Q: What does HSE06 give for Ba2La4CuPtO10 (Cmmm)?
A: The calculated band gap is 3.29 eV.

Q: What does r2SCAN give for Ni2HTeO6 (P1)?
A: The density ρ is 5.55 g cm⁻³, the formation energy with respect to competing phases is 60 meV atom⁻¹ and the E_coh is 4.14 eV atom⁻¹.

Task: estimate the r2SCAN result for NdThCo4 (Pmmm) (remark: 4f moments left out).
Answer: largest atomic magnetic moment 1.72 μB, spontaneous magnetization 0.00 T, Fermi-level spin polarization magnitude 0.00 % and energy of the lowest non-ferromagnetic order relative to the ferromagnetic state -34 meV per magnetic atom

Task: estimate the r2SCANh result for LuY3Bi8Ta4O28 (P2/m).
Answer: calculated band gap 3.48 eV

Q: What does HSE06 give for β-SnSe?
A: The calculated min. direct gap is 0.66 eV.
When SnSe (Pnma) is measured, the smallest direct gap is 1.3 eV.

Q: What does r2SCAN give for Ag2HgSiSe4 (I-4)?
A: The net magnetization is 0.00 μ_B/atom.

Q: What does r2SCAN give for Na2MgHfO4 (P2/m)?
A: The incompressibility is 110 GPa.

Q: What does r2SCAN give for the K2CuVSe4(001) surface (Fddd)?
A: The ionization potential (IP) is 4.49 eV.

Q: What does r2SCAN give for YThN2 (P4/mmm)?
A: The Wulff shape elongation is 1.08, the Wulff shape flatness is 1, the area fraction of the dominant facet family in the Wulff shape is 62 %, the average surface energy of the equilibrium crystal shape is 1.20 J/m^2, the ΔEf (5 nm particle) is -1.648 eV atom⁻¹ and the degree of sphericity of the equilibrium crystal habit is 0.84.

Q: What does G₀W₀@r2SCAN, with spin-orbit coupling where it matters, averaged at 300 K, over all directions give for Y2Te3 (Fddd) (start: r²SCAN, carriers: electrons)?
A: The mean G₀W₀ electron effective mass is 0.35 mₑ.

Task: estimate the r2SCAN with the RPA's correction result for a neutral O vacancy in wolframite-type ScTaO4 (P2/c).
Answer: RPA-corrected E_f(V_O) 6.67 eV

Q: What does r2SCAN give for the (112) surface of Pd5GaP (P4/mmm)?
A: The electron work function is 4.81 eV.

Task: estimate the PBEsol result for rock-salt MgS (Fm-3m).
Answer: calculated min. direct gap 3.69 eV

Task: estimate the r2SCAN result for Cr5Si3 (I4/mcm) (no spin).
Answer: density ρ 6.21 g cm⁻³, E_coh 4.06 eV atom⁻¹ and DOS(EF) 0.825 per eV per atom
Measurements on Cr5Si3 (I4/mcm) find a density of 5.864 g/cm³ (X-ray).

Task: estimate the r2SCAN+rVV10 result for Hg8Cd3WTe12 (P1).
Answer: shear modulus 10 GPa and elastic modulus 28 GPa

Q: What does r2SCAN+rVV10 give for the Na2Pb3Br8(10-17) surface (R-3m)?
A: The surface energy σ is 0.24 J/m^2.

Task: estimate the r2SCAN result for CdInSbTe (Pmm2).
Answer: ΔEf -0.35 eV atom⁻¹

Q: What does r2SCAN give for Ga2GeO5 (Pnma)?
A: The self-trapping energy of the hole polaron is 1.142 eV and the self-trapped hole (STH) level above Ev is 2.63 eV.

Task: estimate the a search for surface states (r2SCAN) result for GaAlAsP (R3m) (remark: may differ on a face or cut of like energy).
Answer: calculated extent of unoccupied surface states into the band gap 0.32 eV, calculated energy by which filled surface states extend into the bandgap 0.00 eV and calculated energy range of the band gap covered by surface states 0.32 eV

Task: estimate the RPBE result for the Ru5CuAl6(112) surface (Immm).
Answer: surface energy σ 2.17 J/m^2

Q: What does r2SCAN+rVV10 give for La3CuSi2 (Pnma)?
A: The density ρ is 5.71 g cm⁻³, the formation energy with respect to competing phases is 7 meV atom⁻¹, the E_coh is 5.05 eV atom⁻¹ and the DOS(EF) is 0.51 per eV per atom.

Q: What does r2SCAN give for Al7IrW12O48 (P1)?
A: The average volume per atom is 15.6 Å³/atom.

Task: estimate the r2SCAN result for the Ba2NiSn6(10-10) surface (P-3m1).
Answer: Ead (intact NH3, r2SCAN) -0.62 eV

Q: What does r2SCAN, against HSE06's band edges give for arsenic in an interstitial position in zinc-blende CdSe (F-43m)?
A: The donor ionisation energy (EC − ED) is 0.50 eV, the acceptor ionisation energy (EA − EV) is 1.37 eV and the trap depth of the deepest defect level, relative to the nearest band edge is 0.74 eV.